DFT results

crystal  symmetry  system  functional  remark  result
CaSc₀.₇₅V₁.₂₅O₄  P2₁/c, monoclinic  random-alloy phase  r2SCAN+U  -  energy of formation -3.2 eV per atom
double perovskite Sr₂NdTaO₆  -  nitrogen substitutional on oxygen, site 4e at 0.37 0.27 0.56, in the growth that favours it most  r2SCAN with HSE06 band edges  -  formation energy with Fermi level at valence band top (charge +3) -2.68 eV; formation energy with Fermi level at valence band top (charge +2) -1.54 eV; formation energy with Fermi level at valence band top (charge 0) 2.26 eV; formation energy with Fermi level at valence band top (charge -1) 4.42 eV
indium gallium zinc oxide (InGaZnO₄)  P2/m, monoclinic  complex formed by a vacancy on the oxygen sublattice and a tin substitutional on indium, an ordered alloy  DFT (r2SCAN)  -  transition level above valence band (+3/+1) 1.16 eV
Mg₃HgSe₄  Pmn2₁, orthorhombic  hydrogen at an interstitial site  DD-RSH-CAM  -  transition level above valence band (+1/-1) 2.60 eV; transition level below conduction band (+1/-1) 0.69 eV
WO(P₂O₇)  C2/m, monoclinic  native oxygen interstitial, in the growth that favours it most  r2SCAN+rVV10 with HSE06 band edges  -  formation energy with Fermi level in mid gap 2.44 eV
VRh2Zn  Pmmm  (011) surface, ending in VZn over 2 Rh  DFT (r2SCAN)  -  moment within spheres of topmost atoms (V) 1.43 μB
monoclinic zirconium(IV) oxide  P2₁/c, monoclinic  interstitial carbon diffusion, charge state +4  DFT (r2SCAN)  -  migration barrier (along [0 0 1]) 0.80 eV; upper bound on the migration barrier (within the (1 0 0) plane) 1.45 eV; upper bound on the migration barrier (in all three dimensions) 3.23 eV
PdTiO₄  I4₁md, tetragonal  vacancy on the titanium sublattice  hybrid DFT (HSE06)  -  transition level above valence band (+1/0) 1.05 eV; transition level below conduction band (+1/0) 1.11 eV; transition level above valence band (0/-1) 1.27 eV; transition level below conduction band (0/-1) 0.89 eV; transition level above valence band (-3/-4) 1.37 eV; transition level below conduction band (-3/-4) 0.79 eV
Rb₂SrThS₄  P2/m, monoclinic  thorium-on-strontium antisite defect  r2SCAN+rVV10 with HSE06 band edges  further charges may be stable  emission width at 300 K (hole capture at charge +1) 0.38 eV
Na₂HfSi₂O₇  P1̄, triclinic  nitrogen substitutional on oxygen, site 2i at 0.22 0.61 0.83  r2SCAN with HSE06 band edges  further charges may be stable  unpaired electrons (charge 0) 1; unpaired electrons (charge -1) 0.00
Na₅Hf₂F₁₃  C2/m, monoclinic  -  r2SCAN with HSE06 band edges  only lower bounds  n type limit below conduction band 1.08 eV
orthorhombic nickel monosilicide  Pnma, orthorhombic  nickel-vacancy-assisted migration of nickel-site palladium  DFT (r2SCAN)  -  migration barrier (in all three dimensions) 2.58 eV; top of the highest hop in which the guest moves 1.98 eV